| formula | symmetry | case | functional | remark | result |
|---|---|---|---|---|---|
| hexagonal Cu₂TeSe(112̄0) surface | P6̄m2 | slab thickness = 6.1 Å | DFT-PBEsol | - | density of electronic states g(E) within roughly 0.2 eV on either side of the Fermi level 0.608 states/eV per atom |
| Cu3Sn | P63/mmc | (0001) surface, 6.4 Å film | DFT (r2SCAN) | doubtful | density of electronic states g(E) within roughly 0.2 eV on either side of the Fermi level 0.386 states/eV per atom |
| rhombohedral PdIr(112̄0) surface | R3̄m | slab thickness = 8.2 Å | DFT-PBEsol | - | density of electronic states g(E) within roughly 0.2 eV on either side of the Fermi level 1.489 states/eV per atom |
| C54 TiSi2 | Fddd | (001) surface, 8.6 Å film | DFT (LDA) | - | density of electronic states g(E) within roughly 0.2 eV on either side of the Fermi level 0.716 states/eV per atom |
| trigonal MoWN₂ | P3m1 | - | PW91 | - | density of electronic states g(E) within roughly 0.2 eV on either side of the Fermi level 0.646 states/eV per atom |
| monoclinic PbSiGe₂(010) surface | Cm | slab thickness = 8.4 Å | DFT (LDA) | doubtful | density of electronic states g(E) within roughly 0.2 eV on either side of the Fermi level 0.201 states/eV per atom |
| trigonal NiCo₂Si₆ | P3̄m1 | - | DFT-PBE | - | density of electronic states g(E) within roughly 0.2 eV on either side of the Fermi level 0.230 states/eV per atom |
| NiAs-type BiPt(112̄0) surface | P6₃/mmc | slab thickness = 4.4 Å | DFT-PBEsol | doubtful | density of electronic states g(E) within roughly 0.2 eV on either side of the Fermi level 0.466 states/eV per atom |
| TiIrSi2 | P21/m | (010) surface, 4.0 Å film | DFT-PBEsol | - | density of electronic states g(E) within roughly 0.2 eV on either side of the Fermi level 0.561 states/eV per atom |
| FeCoB2 | Amm2 | (010) surface, 7.2 Å film | DFT-PBE | - | density of electronic states g(E) within roughly 0.2 eV on either side of the Fermi level 0.896 states/eV per atom; spin polarisation in the vicinity of the Fermi level -50.16 %; largest on-site spin moment 2.139 Bohr magnetons |
| NbTiN2 | P3m1 | (11-20) surface, 9.6 Å film | DFT-PBE | - | density of electronic states g(E) within roughly 0.2 eV on either side of the Fermi level 0.545 states/eV per atom |
| orthorhombic TiHfSi₄ | Amm2 | - | DFT-PBEsol | - | density of electronic states g(E) within roughly 0.2 eV on either side of the Fermi level 0.237 states/eV per atom |